First-principles data

## ferroelectric LiNbO<sub>3</sub>, interstitial Ti (Ti<sub>i</sub>)
DD-RSH-CAM results
trap level E<sub>t</sub> − E<sub>v</sub> (4+/3+): 3.93 eV
trap depth E<sub>c</sub> − E<sub>t</sub> (4+/3+): 2.28 eV
trap level E<sub>t</sub> − E<sub>v</sub> (3+/2+): 5.36 eV
trap depth E<sub>c</sub> − E<sub>t</sub> (3+/2+): 0.84 eV

## C14 NbFe<sub>2</sub>, (10-11) slab, top layer half a layer of Nb, then 2 Fe and, on the other side, top layer half a layer of Nb, then Nb and Fe
DFT-r2SCAN results
mean E<sub>surf</sub>: 2.75 J m⁻²
mean direction-averaged surface stress (tensile positive): 1.6 N/m

## AgCuAl<sub>2</sub>Te<sub>4</sub> (No. 121), Co-on-Cu substitution (Co<sub>Cu</sub>), at the allowed chemical potentials that minimize its formation energy
r²SCAN+rVV10 with HSE06 band edges results
remark: further charges may be stable
energy of defect formation with the Fermi level at the gap centre: 0.65 eV

## Fe5C2 (C2/c), (310) surface, ending in C over Fe
DFT-r2SCAN results
workfunction: 4.33 eV